a collision-limit estimate on CCSD(T)//PBE0-D3(BJ) run on gas-phase reaction SiCpH3 → SiH3 + Cp (remark: not checked against measurements) finished: log10 k∞ (s⁻¹), upper bound, 200 °C = -13.8, log10 k∞ (s⁻¹), upper bound, 300 °C = -8.1, log10 k∞ (s⁻¹), upper bound, 400 °C = -4.1
a collision-limit estimate on ωB97M-V//PBE0-D3(BJ) run on gas-phase reaction [GaCl2(OiPr)]2 → 2 GaCl2(OiPr) (remark: not checked against measurements) finished: log10 k∞ (s⁻¹), upper bound, 200 °C = -5.3, log10 k∞ (s⁻¹), upper bound, 300 °C = -0.6, log10 k∞ (s⁻¹), upper bound, 400 °C = 2.6
a collision-limit estimate on r2SCAN-D4//PBE0-D3(BJ) run on the gas-phase reaction LaCl2(NHMe) → LaCl2 + NHMe (remark: not checked against measurements) finished: log10 k∞ (s⁻¹), upper bound, 200 °C = -22.2, log10 k∞ (s⁻¹), upper bound, 300 °C = -15.1, log10 k∞ (s⁻¹), upper bound, 400 °C = -10.1
a collision-limit estimate on ωB97M-V//PBE0-D3(BJ) run on gas-phase reaction Ni(CO)3(CNMe) → Ni(CO)2(CNMe) + CO, CNMe: methyl isocyanide (remark: not checked against measurements; unsure, as CCSD(T) disagrees) finished: log10 k∞ (s⁻¹), upper bound, 200 °C = 7.9, log10 k∞ (s⁻¹), upper bound, 300 °C = 9.7, log10 k∞ (s⁻¹), upper bound, 400 °C = 11.0
a collision-limit estimate on CCSD(T)//PBE0-D3(BJ) run on the gas-phase reaction SbCl2(OH) → SbCl2 + OH (remark: not checked against measurements) finished: log10 k∞ (s⁻¹), upper bound, 200 °C = -21.2, log10 k∞ (s⁻¹), upper bound, 300 °C = -14.4, log10 k∞ (s⁻¹), upper bound, 400 °C = -9.7
a collision-limit estimate on PBE0-D3(BJ) run on gas-phase reaction WO2(NEtMe)2 → WO2(NEtMe) + NEtMe (remark: not checked against measurements) finished: log10 k∞ (s⁻¹), upper bound, 200 °C = -19.0, log10 k∞ (s⁻¹), upper bound, 300 °C = -12.1, log10 k∞ (s⁻¹), upper bound, 400 °C = -7.3
a collision-limit estimate on CCSD(T)//PBE0-D3(BJ) run on gas-phase reaction WMe6 → WMe5 + Me (remark: not checked against measurements) finished: log10 k∞ (s⁻¹), upper bound, 200 °C = 2.6, log10 k∞ (s⁻¹), upper bound, 300 °C = 5.5, log10 k∞ (s⁻¹), upper bound, 400 °C = 7.6
a collision-limit estimate on CCSD(T)//PBE0-D3(BJ) run on gas-phase reaction ZrCl4(OMe2) → ZrCl4 + Me2O (remark: not checked against measurements) finished: log10 k∞ (s⁻¹), upper bound, 200 °C = 9.3, log10 k∞ (s⁻¹), upper bound, 300 °C = 10.7, log10 k∞ (s⁻¹), upper bound, 400 °C = 11.7
a collision-limit estimate on CCSD(T)//PBE0-D3(BJ) run on gas-phase reaction [Ge(OEt)2]2 → 2 Ge(OEt)2 (remark: not checked against measurements) finished: log10 k∞ (s⁻¹), upper bound, 200 °C = 8.0, log10 k∞ (s⁻¹), upper bound, 300 °C = 10.1, log10 k∞ (s⁻¹), upper bound, 400 °C = 11.5
a collision-limit estimate on PBE0-D3(BJ) run on the gas-phase reaction Se(SiH3)Cl → SeCl + SiH3 (remark: not checked against measurements) finished: log10 k∞ (s⁻¹), upper bound, 200 °C = -14.5, log10 k∞ (s⁻¹), upper bound, 300 °C = -9.0, log10 k∞ (s⁻¹), upper bound, 400 °C = -5.1
a collision-limit estimate on r2SCAN-D4//PBE0-D3(BJ) run on gas-phase reaction TaCl5(PMe3) → TaCl5 + PMe3 (remark: not checked against measurements) finished: log10 k∞ (s⁻¹), upper bound, 200 °C = 3.9, log10 k∞ (s⁻¹), upper bound, 300 °C = 6.4, log10 k∞ (s⁻¹), upper bound, 400 °C = 8.1
a collision-limit estimate on r2SCAN-D4//PBE0-D3(BJ) run on gas-phase reaction WO2Cl2 → WO2Cl + Cl (remark: not checked against measurements) finished: log10 k∞ (s⁻¹), upper bound, 200 °C = -32.8, log10 k∞ (s⁻¹), upper bound, 300 °C = -24.1, log10 k∞ (s⁻¹), upper bound, 400 °C = -17.9
a collision-limit estimate on ωB97M-V//PBE0-D3(BJ) run on gas-phase reaction In(hfac)3 → In(hfac)2 + hfac, hfac: hexafluoroacetylacetonato (remark: not checked against measurements) finished: log10 k∞ (s⁻¹), upper bound, 200 °C = -21.0, log10 k∞ (s⁻¹), upper bound, 300 °C = -13.4, log10 k∞ (s⁻¹), upper bound, 400 °C = -8.2
a collision-limit estimate on ωB97M-V//PBE0-D3(BJ) run on gas-phase reaction NbCl4(OEt) → NbCl4 + OEt (remark: not checked against measurements; unsure, as CCSD(T) disagrees) finished: log10 k∞ (s⁻¹), upper bound, 200 °C = -14.0, log10 k∞ (s⁻¹), upper bound, 300 °C = -8.1, log10 k∞ (s⁻¹), upper bound, 400 °C = -4.0
a collision-limit estimate on ωB97M-V//PBE0-D3(BJ) run on gas-phase reaction Hf(NMe2)2(OH)2 → Hf(NMe2)(OH)2 + NMe2 (remark: not checked against measurements) finished: log10 k∞ (s⁻¹), upper bound, 200 °C = -22.8, log10 k∞ (s⁻¹), upper bound, 300 °C = -15.6, log10 k∞ (s⁻¹), upper bound, 400 °C = -10.5
a collision-limit estimate on ωB97M(2)//PBE0-D3(BJ) run on gas-phase reaction [InMe2(SH)]2 → 2 InMe2(SH) (remark: not checked against measurements) finished: log10 k∞ (s⁻¹), upper bound, 200 °C = 4.7, log10 k∞ (s⁻¹), upper bound, 300 °C = 7.5, log10 k∞ (s⁻¹), upper bound, 400 °C = 9.4